Simulation summary

Pd2Ni2ZrHf2P4 [Pm] was studied in r2SCAN, where its color coordinate L* equals 75, its color coordinate a* equals 1, its b* equals 2 and its chroma C* equals 2.